## PbSnSTe (No. 31)
rev-vdW-DF2 results
theoretical E_gap: 0.30 eV